{"formula": "Tl3NbO4 (thallium niobium oxide)", "sg": "#160", "xc": "r2SCAN+rVV10", "magnetization M [μ_B/atom]": 0.00}
{"formula": "ordered Rb0.5Na0.5F", "sg": "#123", "xc": "r2SCAN", "magnetization M [μ_B/atom]": 0.00}
{"formula": "intermetallic AcNiSn2", "sg": "#63", "xc": "r2SCAN", "magnetization M [μ_B/atom]": 0.00}
{"formula": "LaC9", "sg": "P6/mmm", "xc": "r2SCAN", "magnetization M [μ_B/atom]": 0.00}
{"formula": "Sr3Ni", "sg": "Pnma", "xc": "r2SCAN", "magnetization M [μ_B/atom]": 0.00}
{"formula": "HfNi4Ga3", "sg": "P4/mmm", "xc": "r2SCAN", "magnetization M [μ_B/atom]": 0.00}
{"formula": "Ce2NpO6 (cerium neptunium oxide)", "sg": "#164", "xc": "r2SCAN", "remark": "the magnetic order is undecided", "magnetization M [μ_B/atom]": 0.33}
{"formula": "intermetallic NaPt4Ga2", "sg": "#136", "xc": "r2SCAN", "magnetization M [μ_B/atom]": 0.00}